compound & symmetry & case & method & remark & electron effective mass [mₑ] \\
\hline
InAl2P2As & P3m1 & - & DFT (PBE) & - & 0.35 \\
ordered Cs$_2$Na$_{1.5}$Li$_{0.5}$SiO$_4$ & P1 & - & DFT (PBE) & - & 0.42 \\
ordered Be$_3$Zn$_{0.5}$Cd$_{0.5}$O$_4$ & Imm2 & - & PBE+D3 & - & 0.45 \\
ordered InAl$_{0.5}$Ga$_{0.5}$O$_3$ & Pm & - & r2SCAN meta-GGA & - & 0.26 \\
AuI & P4$_2$/ncm & 2D sheet, thickness of 3 layers & rVV10 & - & 0.64 \\
BaSrTiSnO$_6$ & Pmm2 & - & DFT-LDA & doubtful & 0.67 \\
CdMg2ZnO4 & Amm2 & - & DFT (PBEsol) & - & 0.25 \\
BaSrHfSnO$_6$ & P2/m & - & r2SCAN meta-GGA & - & 0.37 \\
ordered Sb$_2$S$_{1.5}$Te$_{1.25}$Se$_{0.25}$ & Pm & - & PBE+D3(BJ) & - & 0.25 \\
ordered Cd$_{0.25}$Mg$_{0.5}$Zn$_{0.25}$S$_{0.75}$Se$_{0.25}$ & Cm & - & DFT (PBEsol) & - & 0.19 \\
ordered In$_{0.5}$Al$_{0.5}$B$_2$N$_3$ & Cm & - & DFT (PBEsol) & doubtful & 0.84 \\
TiGe$_2$O$_6$ & C222 & - & r2SCAN meta-GGA & doubtful & 2.20 \\